DFT results

## Ag2InS4Zn (I-4)
r2SCAN meta-GGA results
4d orbital population per Ag atom (occupied states): 9.7
occupied Ag 4d band center relative to the Fermi level: -3.17 eV
3d orbital population per Zn atom (occupied states): 10
occupied Zn 3d band center relative to the Fermi level: -6.37 eV
5s orbital population per In atom (occupied states): 0.9
occupied In 5s band center relative to the Fermi level: -6.62 eV

## BRu2Sn2Sr (P4/mmm)
r2SCAN meta-GGA results
2p orbital population per B atom (occupied states): 2.2
occupied B 2p band center relative to the Fermi level: -4.15 eV